First-principles data

DFT-r2SCAN predicts that MnPd3O8 (R-3m) has a largest spin moment within a sphere of 2.53 μB.